DFT results

amorphous gallium-zinc oxide (5:1 Ga:Zn), Ga atom (bonded to 4 O and 1 H; to 4 O without the defect; 1.87 Å from the defect) at interstitial H (charge -1; as H on metal; nearest metals Ga at 1.7 Å, Ga at 1.9 Å, Ga at 2.7 Å, Ga at 3.3 Å and Ga at 3.4 Å) | LAK on r2SCAN geometries (remark: such values missed their lab check; a learned potential made the glass; usually not the lowest form at this charge) | ⁷¹Ga quadrupolar coupling constant C_Q 15.3 MHz
amorphous multicomponent oxide with In, Ga and Zn cations in a mole ratio of 3:2:1, Ga atom (bonded to 4 O; 2.37 Å from the defect) at an O vacancy holding two H (charge +2; as one H on metal and a hydroxyl; the missing O was bonded to 2 In and 1 Ga; nearest metals In at 2.0 Å, In at 2.1 Å, Ga at 2.8 Å, Ga at 3.0 Å and Ga at 3.4 Å) | r2SCAN (remark: such values missed their lab check; a learned potential made the glass) | ⁷¹Ga quadrupolar coupling constant C_Q -22.3 MHz | asymmetry ηQ of the quadrupole coupling tensor 0.66
amorphous multicomponent oxide with In, Ga and Zn cations in a mole ratio of 1:4:1, Ga atom (bonded to 4 O; 3.48 Å from the defect) at an O vacancy holding one H (charge +1; as H on metal; the missing O was bonded to 3 Ga; nearest metals Ga at 1.7 Å, Ga at 1.9 Å, Ga at 2.4 Å, Ga at 3.6 Å and Ga at 3.8 Å) | r2SCAN (remark: such values missed their lab check; a learned potential made the glass) | ⁷¹Ga quadrupolar coupling constant C_Q -16.5 MHz | asymmetry ηQ of the quadrupole coupling tensor 0.35
amorphous multicomponent oxide with In, Ga and Zn cations in a mole ratio of 2:3:1, Ga atom (bonded to 4 O; 2.29 Å from the defect) at interstitial H (charge -1; as a hydroxyl; nearest metals Ga at 2.3 Å, Ga at 2.3 Å, Ga at 2.7 Å, In at 2.8 Å and In at 2.9 Å) | r2SCAN (remark: such values missed their lab check; a learned potential made the glass; metals trap two of the electrons, and in HSE06 such forms are almost never as stable as charge +1) | ⁷¹Ga quadrupolar coupling constant C_Q 18.0 MHz | asymmetry ηQ of the quadrupole coupling tensor 0.11